DFT results

Within HSE06, an Ir dopant on a Co site (Ir_Co) (4-fold site) in MgCo6AsP3 (space group P-6m2) (sublattice concentration 1/18) (remark: doubtful: the cell isn't fully relaxed) is found to have a density of states within about 0.4 eV of the Fermi level of 0.386 states/eV per atom. T′-La2CuO4 (space group I4/mmm) was studied in rMS-RPBEl, where its density of states within about 0.4 eV of the Fermi level equals 0.141 states/eV per atom. Within rMS-RPBEl, Cu substituting for Si in 1T-SiTe2 (space group P-3m1) (1 in 9) is found to have a density of states within about 0.4 eV of the Fermi level of 0.399 states/eV per atom. Within rVV10, a La dopant on a Hf site (La_Hf) (site 1 of 2) in Hf4TaSe10 (space group P-1) (sublattice concentration 1/8) is found to have a density of states within about 0.4 eV of the Fermi level of 0.257 states/eV per atom. A neutral Ru vacancy (V_Ru) (4-fold site) in ZrRu6P4 (space group P-6m2) (33 atoms/cell) was studied in r²SCAN+D3(BJ), where its density of states within about 0.4 eV of the Fermi level equals 0.421 states/eV per atom. Within MS0, Ta3MoC2 (space group P3m1) is found to have a density of states within about 0.4 eV of the Fermi level of 0.324 states/eV per atom. A neutral Se vacancy (V_Se) in CoSeBr (space group Pmmn) (24 atoms/cell) was studied in r²SCAN+rVV10, where its density of states within about 0.4 eV of the Fermi level equals 0.328 states/eV per atom, its spin polarisation near the Fermi level equals -1.11 %, its net spin moment of the cell equals 6.025 μB and its largest spin moment on one atom equals 2.149 μB. A neutral As vacancy (V_As) (8-fold site) in Ca6As3O2 (space group I4/mmm) (33 atoms/cell) was studied in r²SCAN+SOC, where its density of states within about 0.4 eV of the Fermi level equals 0.078 states/eV per atom. Within r2SCAN, a neutral Cu self-interstitial (Cu_i) in Ba2Sr2Cu (space group P4/mmm) (30 atoms/cell) is found to have a density of states within about 0.4 eV of the Fermi level of 1.011 states/eV per atom. Within BLYP, a S dopant on an As site (S_As) in CdSnGePAs (space group P1) (sublattice concentration 1/7) is found to have a density of states within about 0.4 eV of the Fermi level of 0.136 states/eV per atom. Within r2SCAN, Hf5Te4 (space group I4/m) is found to have a density of states within about 0.4 eV of the Fermi level of 0.552 states/eV per atom. PtNi2CuAl4 (space group P4mm) was studied in r²SCAN+SOC, where its density of states within about 0.4 eV of the Fermi level equals 0.334 states/eV per atom.